HISS gives intermetallic TiAl3 (Pm-3m, no. 221) (at 12 GPa) a density of electronic states g(E) within roughly 0.2 eV on either side of the Fermi level of 0.426 states/eV per atom and an average band velocity magnitude at EF of 6.312 10⁵ m/s.
DFT (r2SCAN) gives the tungsten zirconium silicide WZrSi2 (Imm2, no. 44) a density of electronic states g(E) within roughly 0.2 eV on either side of the Fermi level of 0.400 states/eV per atom, an average band velocity magnitude at EF of 4.843 10⁵ m/s, an orientationally averaged unscreened plasma frequency of 3.982 eV and a ρ0λ averaged over transport directions of 17.73 10⁻¹⁶ Ω m².
SCAN predicts that intermetallic Ti3W5 (Cmmm, no. 65) has a density of electronic states g(E) within roughly 0.2 eV on either side of the Fermi level of 1.200 states/eV per atom.
DFT (r2SCAN) gives intermetallic HfPdNiGa (F-43m, no. 216) a density of electronic states g(E) within roughly 0.2 eV on either side of the Fermi level of 0.599 states/eV per atom, an average band velocity magnitude at EF of 4.175 10⁵ m/s, an orientationally averaged unscreened plasma frequency of 4.419 eV and a ρ0λ averaged over transport directions of 11.20 10⁻¹⁶ Ω m².
DFT-LDA gives GaAlNAs (P-4m2, no. 115) (lattice parameters set to GaAlNP values) a density of electronic states g(E) within roughly 0.2 eV on either side of the Fermi level of 0.151 states/eV per atom.
DFT (PBEsol) predicts that ordered Ta0.5Nb0.5Pd (P4/mmm, no. 123) has a density of electronic states g(E) within roughly 0.2 eV on either side of the Fermi level of 0.765 states/eV per atom, a Voigt–Reuss–Hill shear modulus of 83.07 GPa, a Young's modulus (Voigt–Reuss–Hill average) of 221.5 GPa, a C11 of 271.2 GPa, a C12 of 228.5 GPa and a C13 of 159.3 GPa.
WC predicts that the platinum telluride PtTe5 (P2/m, no. 10) has a density of electronic states g(E) within roughly 0.2 eV on either side of the Fermi level of 0.282 states/eV per atom.
DFT (r2SCAN) predicts that intermetallic Mg4AuSn (I422, no. 97) has a density of electronic states g(E) within roughly 0.2 eV on either side of the Fermi level of 0.379 states/eV per atom.